{"formula": "LaTiNbO6", "sg": "P3", "xc": "HSE06", "calculated bandgap [eV]": 5.20}
{"formula": "AuY2Ge", "sg": "Amm2, #38", "xc": "r2SCAN", "crystallographic density D_x [g/cc]": 7.82, "decomposition energy (negative if stable) [meV per atom]": -10, "energy of cohesion [eV atom⁻¹]": 4.88, "total DOS at the Fermi energy [per eV per atom]": 0.31}
{"formula": "AlMnCu2Se4", "sg": "I-4, #82", "xc": "HSE06", "heat of formation [eV atom⁻¹]": -0.68}
{"formula": "Er2SI2", "sg": "R-3m, #166", "xc": "rev-vdW-DF2", "volume [Å3/atom]": 28.5}